First-principles data

[PBEsol] Zr₂PtNiSi₄ (Cmc2₁), +1.5% biaxial strain in the (001) plane: volume per atom = 16 A^3/atom
[PET-OMat-S (machine-learned potential)] Y3TiN (Pm-3m): volume per atom = 23 A^3/atom
[r2SCAN] Au₂Pt₇ (P3̄1m): theoretical band gap Eg = 0.0 eV
[r2SCAN] Nb2RhCu3Al2 (P3m1): theoretical density = 7.591 g/cm³, nearest-neighbor distance averaged over all atoms = 2.522 Å, cell length a = 4.133 Å, c-axis lattice parameter = 7.885 Å, average nearest-neighbor distance at the 14-coordinate Nb site = 2.868 Å
[DD-RSH-CAM] niobium pentoxide (P1̄): theoretical band gap Eg = 5.2 eV [measured: Nb2O5 (phase not stated): band gap 3.4 eV (approximate)]
[r2SCAN] RuPd3Ni2Si3 (Amm2): bulk modulus B0 = 202 GPa
[PET-OMat-S (machine-learned potential)] FeGeAl (I4mm): elastic modulus C44 = 103.5 GPa, Poisson's ratio from the Hill-averaged bulk and shear moduli = 0.268, longitudinal sound velocity vl (polycrystalline) = 5.933 km s⁻¹, speed of sound (shear waves, polycrystal) = 3.342 km s⁻¹, Debye temperature (elastic) = 466.2 K
[PBEsol] Ta2W3Ru4 (P-3m1) (remark: without LO-TO splitting): maximum zone-center phonon frequency (no LO-TO splitting) = 193 cm^-1
[PET-OMat-S (machine-learned potential)] In4AlSb5 (Cm): Debye temperature (elastic) = 194.8 K
[HSEsol] AlGaNAs (Pmm2), Pmm2 order with 67% unlike pairs (remark: doubtful: it includes the strain energy of another functional's geometry): total energy minus that of the Pmm2 configuration in which 44% of pairs are unlike = -4.233 meV per atom
[r2SCAN] BaZnGe₂O₆ (R3̄): volume per atom = 14 A^3/atom
[PET-MAD-S 1.6 (machine-learned potential)] NbAl4 (I4/m): formation enthalpy = -0.3 eV per atom
[r2SCAN] Ra₂SH₂ (I4/mmm): cell length a = 4.205 Å, c-axis lattice parameter = 14.26 Å, theoretical density = 6.403 g/cm³, nearest-neighbor distance averaged over all atoms = 2.871 Å
[LDA] ScSiO (R3̄m): formation enthalpy = -2.3 eV per atom
[r2SCAN] Cd8SeTe7 (R3m): CBM effective mass = 0.10 m₀
[mBEEF] Y₄RuNi₃ (I4/mmm) (remark: doubtful: it includes the strain energy of another functional's geometry): formation enthalpy = -0.4 eV per atom